First-principles data

formula  case  functional  remark  Arrhenius E_des for intact molecular desorption at 250 °C [eV]  log10 k_des (k_des in s⁻¹) for desorption of the intact molecule at 150 °C  log10 k_des (k_des in s⁻¹) for desorption of the intact molecule at 250 °C  log10 k_des (k_des in s⁻¹) for desorption of the intact molecule at 350 °C
clean Mo(110)  HfCl4 adsorbed on a full inhibitor layer of acetylacetone (enol) (bound by Hacac → C5H7O2* + ½ H2; 3.3 per nm²), 1.54 nm² supercell  transition-state theory on optB88-vdW//r2SCAN+rVV10  not checked against measurements; with estimated vibrations  0.48  10.7  11.8  12.5